Calculated properties

When an O atom (neighbours Ga at 1.81 Å (which has 4 O), Ga at 1.82 Å (4 O), Zn at 2.03 Å (5 O)) in amorphous In-Ga-Zn oxide (In:Ga:Zn = 1:4:1) (defect-free, quenched sample 3, 1 eV broadening, energy scale calibrated to ZnO's measured peak) is calculated with r²SCAN with a full core hole (remark: such values missed their lab check; a learned potential made the glass), the onset of the O K-edge absorption (where the cross-section reaches 0.25 Mb) is 532.51 eV, the centroid of the O K-edge absorption (over 528 to 548 eV) is 538.90 eV, the peak energy of the O K-edge absorption (1st of 3 peaks) is 535.6 eV, the peak energy of the O K-edge absorption (2nd of 3 peaks) is 539.3 eV and the peak energy of the O K-edge absorption (3rd of 3 peaks) is 545.2 eV.
We ran LAK with a full core hole on r²SCAN geometries on an O atom (neighbours Ga at 1.97 Å (which has 5 O), Ga at 2.05 Å (6 O), In at 2.33 Å (6 O), In at 2.33 Å (6 O)) in amorphous In-Ga oxide (In:Ga = 3:1) (defect-free, quenched sample 6, 1 eV broadening, energy scale calibrated to ZnO's measured peak) (remark: such values missed their lab check; a learned potential made the glass) and found that its onset of the O K-edge absorption (where the cross-section reaches 0.25 Mb) is 531.76 eV, its centroid of the O K-edge absorption (over 528 to 548 eV) is 538.62 eV, its peak energy of the O K-edge absorption (1st of 3 peaks) is 535.0 eV, its peak energy of the O K-edge absorption (2nd of 3 peaks) is 537.3 eV and its peak energy of the O K-edge absorption (3rd of 3 peaks) is 540.0 eV.
When an O atom (neighbours Zn at 2.08 Å (which has 4 O), In at 2.18 Å (5 O), In at 2.20 Å (6 O), In at 2.35 Å (6 O)) in amorphous indium-zinc oxide (5:1 In:Zn) (defect-free, quenched sample 2, 1 eV broadening, energy scale calibrated to ZnO's measured peak) is calculated with LAK with a full core hole on r²SCAN geometries (remark: such values missed their lab check; a learned potential made the glass), the onset of the O K-edge absorption (where the cross-section reaches 0.25 Mb) is 531.04 eV, the centroid of the O K-edge absorption (over 528 to 548 eV) is 538.19 eV, the peak energy of the O K-edge absorption (1st of 2 peaks) is 533.0 eV and the peak energy of the O K-edge absorption (2nd of 2 peaks) is 537.7 eV.
We ran r²SCAN with half a core hole on an O atom (neighbours Ga at 1.92 Å (which has 5 O), Zn at 1.97 Å (5 O), Zn at 1.98 Å (4 O), Zn at 2.08 Å (4 O)) in non-crystalline In–Ga–Zn oxide with [In]:[Ga]:[Zn] = 1:3:6 (defect-free, quenched sample 5, 1 eV broadening, energy scale calibrated to ZnO's measured peak) (remark: such values missed their lab check; a learned potential made the glass) and found that its onset of the O K-edge absorption (where the cross-section reaches 0.25 Mb) is 532.30 eV, its centroid of the O K-edge absorption (over 528 to 548 eV) is 539.10 eV, its peak energy of the O K-edge absorption (1st of 3 peaks) is 534.5 eV, its peak energy of the O K-edge absorption (2nd of 3 peaks) is 538.4 eV and its peak energy of the O K-edge absorption (3rd of 3 peaks) is 541.0 eV.
When an O atom (neighbours In at 2.09 Å (which has 4 O), In at 2.15 Å (6 O), In at 2.16 Å (3 O); 2.3 Å from the defect) at an O vacancy (charge 0; the missing O was bonded to 2 In and 2 Zn; nearest metals In at 1.7 Å, Zn at 2.2 Å, In at 2.4 Å, Zn at 2.6 Å and Zn at 3.3 Å) in amorphous indium-zinc oxide (2:1 In:Zn) (1 eV broadening, energy scale calibrated to ZnO's measured peak) is calculated with r²SCAN with half a core hole (remark: such values missed their lab check; a learned potential made the glass), the onset of the O K-edge absorption (where the cross-section reaches 0.25 Mb) is 530.30 eV, the centroid of the O K-edge absorption (over 528 to 548 eV) is 537.93 eV, the peak energy of the O K-edge absorption (1st of 3 peaks) is 533.0 eV, the peak energy of the O K-edge absorption (2nd of 3 peaks) is 536.7 eV and the peak energy of the O K-edge absorption (3rd of 3 peaks) is 540.6 eV.
We ran LAK with a full core hole on r²SCAN geometries on an O atom (neighbours Ga at 1.84 Å (which has 4 O), Ga at 1.86 Å (5 O), Zn at 1.92 Å (5 O)) in non-crystalline In–Ga–Zn oxide with [In]:[Ga]:[Zn] = 2:3:1 (defect-free, quenched sample 2, 1 eV broadening, energy scale calibrated to ZnO's measured peak) (remark: such values missed their lab check; a learned potential made the glass) and found that its onset of the O K-edge absorption (where the cross-section reaches 0.25 Mb) is 532.76 eV, its centroid of the O K-edge absorption (over 528 to 548 eV) is 538.82 eV, its peak energy of the O K-edge absorption (1st of 3 peaks) is 534.6 eV, its peak energy of the O K-edge absorption (2nd of 3 peaks) is 538.1 eV and its peak energy of the O K-edge absorption (3rd of 3 peaks) is 540.0 eV.
We ran LAK with a full core hole on r²SCAN geometries on an O atom (neighbours Ga at 1.89 Å (which has 4 O), In at 2.19 Å (5 O), In at 2.20 Å (5 O), In at 2.51 Å (6 O)) in non-crystalline In–Ga–Zn oxide with [In]:[Ga]:[Zn] = 10:1:1 (defect-free, quenched sample 5, 1 eV broadening, energy scale calibrated to ZnO's measured peak) (remark: such values missed their lab check; a learned potential made the glass) and found that its onset of the O K-edge absorption (where the cross-section reaches 0.25 Mb) is 531.69 eV, its centroid of the O K-edge absorption (over 528 to 548 eV) is 538.23 eV, its peak energy of the O K-edge absorption (1st of 3 peaks) is 533.3 eV, its peak energy of the O K-edge absorption (2nd of 3 peaks) is 536.9 eV and its peak energy of the O K-edge absorption (3rd of 3 peaks) is 544.7 eV.
We ran r²SCAN with a full core hole on an O atom (neighbours Zn at 1.94 Å (which has 4 O), Zn at 1.95 Å (4 O), In at 2.11 Å (5 O); 3.9 Å from the defect) at an O vacancy (charge 0; the missing O was bonded to 1 In and 3 Zn; nearest metals Zn at 1.6 Å, Zn at 2.1 Å, Zn at 2.3 Å, In at 2.6 Å and Zn at 3.3 Å) in amorphous In-Zn oxide (In:Zn = 1:5) (1 eV broadening, energy scale calibrated to ZnO's measured peak) (remark: such values missed their lab check; a learned potential made the glass) and found that its onset of the O K-edge absorption (where the cross-section reaches 0.25 Mb) is 531.11 eV, its centroid of the O K-edge absorption (over 528 to 548 eV) is 538.46 eV, its peak energy of the O K-edge absorption (1st of 3 peaks) is 534.5 eV, its peak energy of the O K-edge absorption (2nd of 3 peaks) is 537.7 eV and its peak energy of the O K-edge absorption (3rd of 3 peaks) is 543.4 eV.
We ran r²SCAN with a full core hole on an O atom (neighbours In at 2.06 Å (which has 5 O), In at 2.12 Å (6 O), In at 2.17 Å (7 O)) in non-crystalline In–Ga–Zn oxide with [In]:[Ga]:[Zn] = 3:1:1 (defect-free, quenched sample 7, 1 eV broadening, energy scale calibrated to ZnO's measured peak) (remark: such values missed their lab check; a learned potential made the glass) and found that its onset of the O K-edge absorption (where the cross-section reaches 0.25 Mb) is 531.44 eV, its centroid of the O K-edge absorption (over 528 to 548 eV) is 538.36 eV, its peak energy of the O K-edge absorption (1st of 2 peaks) is 533.1 eV and its peak energy of the O K-edge absorption (2nd of 2 peaks) is 537.2 eV.
When an O atom (of a hydroxyl; neighbours Ga at 1.84 Å (which has 4 O), Zn at 2.08 Å (4 O); H at 0.981 Å; 0.98 Å from the defect) at interstitial H (charge +1; as a hydroxyl; nearest metals Ga at 2.4 Å, Zn at 2.5 Å, Ga at 3.0 Å, Ga at 3.1 Å and Ga at 3.2 Å) in amorphous gallium-zinc oxide (5:1 Ga:Zn) (1 eV broadening, energy scale calibrated to ZnO's measured peak) is calculated with r²SCAN with a full core hole (remark: such values missed their lab check; a learned potential made the glass), the onset of the O K-edge absorption (where the cross-section reaches 0.25 Mb) is 533.95 eV, the centroid of the O K-edge absorption (over 528 to 548 eV) is 539.16 eV, the peak energy of the O K-edge absorption (1st of 2 peaks) is 537.7 eV and the peak energy of the O K-edge absorption (2nd of 2 peaks) is 542.6 eV.
We ran r²SCAN with half a core hole on an O atom (neighbours Zn at 1.96 Å (which has 4 O), Zn at 1.98 Å (4 O), Zn at 2.03 Å (5 O), In at 2.14 Å (5 O)) in non-crystalline In–Ga–Zn oxide with [In]:[Ga]:[Zn] = 5:1:6 (defect-free, quenched sample 7, 1 eV broadening, energy scale calibrated to ZnO's measured peak) (remark: such values missed their lab check; a learned potential made the glass) and found that its onset of the O K-edge absorption (where the cross-section reaches 0.25 Mb) is 532.08 eV, its centroid of the O K-edge absorption (over 528 to 548 eV) is 538.85 eV, its peak energy of the O K-edge absorption (1st of 2 peaks) is 534.5 eV and its peak energy of the O K-edge absorption (2nd of 2 peaks) is 546.6 eV.
We ran r²SCAN with a full core hole on an O atom (neighbours Zn at 1.97 Å (which has 5 O), In at 2.06 Å (5 O), In at 2.12 Å (6 O)) in amorphous In-Ga-Zn oxide (In:Ga:Zn = 1:2:1) (defect-free, quenched sample 7, 1 eV broadening, energy scale calibrated to ZnO's measured peak) (remark: such values missed their lab check; a learned potential made the glass) and found that its onset of the O K-edge absorption (where the cross-section reaches 0.25 Mb) is 531.10 eV, its centroid of the O K-edge absorption (over 528 to 548 eV) is 538.30 eV, its peak energy of the O K-edge absorption (1st of 4 peaks) is 532.9 eV, its peak energy of the O K-edge absorption (2nd of 4 peaks) is 536.1 eV, its peak energy of the O K-edge absorption (3rd of 4 peaks) is 539.0 eV and its peak energy of the O K-edge absorption (4th of 4 peaks) is 545.4 eV.
When an O atom (neighbours Ga at 1.83 Å (which has 5 O), Ga at 1.89 Å (5 O), In at 2.13 Å (5 O)) in amorphous InGaZnO4 (cooled at 270 K/ps) (defect-free, quenched sample 5, rearranged to a lower form, 1 eV broadening, energy scale calibrated to ZnO's measured peak) is calculated with r²SCAN with a full core hole (remark: such values missed their lab check; a learned potential made the glass), the onset of the O K-edge absorption (where the cross-section reaches 0.25 Mb) is 532.34 eV, the centroid of the O K-edge absorption (over 528 to 548 eV) is 539.21 eV, the peak energy of the O K-edge absorption (1st of 2 peaks) is 534.6 eV and the peak energy of the O K-edge absorption (2nd of 2 peaks) is 539.2 eV.
When an O atom (neighbours Zn at 1.88 Å (which has 3 O), In at 2.07 Å (5 O), In at 2.15 Å (5 O), Zn at 2.22 Å (5 O)) in non-crystalline In–Ga–Zn oxide with [In]:[Ga]:[Zn] = 2:1:3 (defect-free, quenched sample 3, 1 eV broadening, energy scale calibrated to ZnO's measured peak) is calculated with r²SCAN with half a core hole (remark: such values missed their lab check; a learned potential made the glass), the onset of the O K-edge absorption (where the cross-section reaches 0.25 Mb) is 531.67 eV, the centroid of the O K-edge absorption (over 528 to 548 eV) is 538.77 eV, the peak energy of the O K-edge absorption (1st of 2 peaks) is 534.4 eV and the peak energy of the O K-edge absorption (2nd of 2 peaks) is 542.6 eV.
When an O atom (neighbours Ga at 1.84 Å (which has 4 O), Zn at 1.89 Å (5 O), In at 2.00 Å (5 O)) in non-crystalline In–Ga–Zn oxide with [In]:[Ga]:[Zn] = 3:2:1 (defect-free, quenched sample 1, 1 eV broadening, energy scale calibrated to ZnO's measured peak) is calculated with LAK with a full core hole on r²SCAN geometries (remark: such values missed their lab check; a learned potential made the glass), the onset of the O K-edge absorption (where the cross-section reaches 0.25 Mb) is 532.18 eV, the centroid of the O K-edge absorption (over 528 to 548 eV) is 538.71 eV, the peak energy of the O K-edge absorption (1st of 4 peaks) is 534.3 eV, the peak energy of the O K-edge absorption (2nd of 4 peaks) is 536.8 eV, the peak energy of the O K-edge absorption (3rd of 4 peaks) is 542.5 eV and the peak energy of the O K-edge absorption (4th of 4 peaks) is 544.4 eV.
When an O atom (of a hydroxyl; neighbours Ga at 1.92 Å (which has 5 O), Ga at 2.04 Å (5 O); H at 0.973 Å; 0.97 Å from the defect) at interstitial H (charge +1; as a hydroxyl; nearest metals Ga at 2.4 Å, Ga at 2.4 Å, Ga at 2.7 Å, Ga at 2.8 Å and Ga at 3.0 Å) in amorphous indium-gallium oxide (1:2 In:Ga) (1 eV broadening, energy scale calibrated to ZnO's measured peak) is calculated with LAK with a full core hole on r²SCAN geometries (remark: such values missed their lab check; a learned potential made the glass; includes a lasting rearrangement of the glass), the onset of the O K-edge absorption (where the cross-section reaches 0.25 Mb) is 534.04 eV, the centroid of the O K-edge absorption (over 528 to 548 eV) is 539.63 eV, the peak energy of the O K-edge absorption (1st of 2 peaks) is 536.6 eV and the peak energy of the O K-edge absorption (2nd of 2 peaks) is 540.6 eV.